First-principles data

Compound	Space group	Case	Theory	Result
(100)-oriented WCoPt$_{2}$ surface	I4/mmm	5.7 Å thick film	r2SCAN+rVV10	magnetic moment per atom 0.50 μB per atom
(010)-oriented Ti$_{2}$HgBr$_{4}$ surface	C2/m	5.2 Å thick film	MS0	ionization energy 4.10 eV
(11-20)-oriented ordered In$_{0.5}$Al$_{0.5}$P$_{0.75}$As$_{0.25}$ surface	P3m1	6.1 Å thick film	PBEsol	surface formation energy 0.74 J/m^2
CuGeAsS	R3m	(11-20) surface, 9.6 Å film	HSE12s	theoretical smallest direct gap 1.084 eV
HfRh2Ga	P4/mmm	neutral N interstitial, 32-atom cell, from the pure elements	PBEsol	formation energy 0.31 eV
(11-20)-oriented YHfN$_{2}$ surface	R-3m	9.8 Å thick film	r2SCAN+SOC	theoretical energy gap 0.00 eV
(100)-oriented NpCuPO surface	P4/nmm	3.7 Å thick film	PBEsol	mean nearest-neighbour distance 2.214 Å; film thickness t from the outermost nuclear positions 2.251 Å; shortest interatomic distance d$_{min}$ 2.183 Å
Ti$_{4}$TaRu$_{3}$Cu$_{2}$	Cm	neutral antisite Ru on the Ti sublattice (RuTi) (site 3 of 4), 30-atom host supercell, chemical potentials taken from the elemental phases	MACE-MPA-0 (machine-learned potential)	formation energy 1.17 eV
Mg3Y4Ru2	P2/m	neutral Mg-on-Ru antisite, 36-atom cell	HSE06	density of states within about 0.4 eV of the Fermi energy 0.641 states/eV per atom
W$_{2}$MoVSe$_{8}$	Pmm2	-	vdW-DF2	density of states within about 0.4 eV of the Fermi energy 0.428 states/eV per atom
(100)-oriented ordered In$_{0.75}$Ga$_{0.25}$As$_{0.5}$Sb$_{0.5}$ surface	C2/m	6.7 Å thick film	LDA	density of states within about 0.2 eV of the Fermi energy 0.627 states/eV per atom
CdHg2ZnTe4	P-42m	-	SOGGA	theoretical E$_{gap}$ (HOMO-LUMO) 0.000 eV
Zr$_{4}$NbGa$_{3}$	I4/mcm	Ta substituting for Zr (TaZr), 6.25% Ta doping	r2SCAN+SOC	density of states within about 0.4 eV of the Fermi energy 0.878 states/eV per atom
Li$_{5}$Cu	Amm2	-	PBEsol	formation energy 0.04 eV per atom
CaRhZn$_{2}$	Cmcm	-	optB88-vdW	density of states within about 0.4 eV of the Fermi energy 0.441 states/eV per atom
(010)-oriented ordered Ge$_{0.5}$Si$_{0.5}$O$_{2}$ surface	Cmmm	15.3 Å thick film	PBEsol	ionization energy 7.71 eV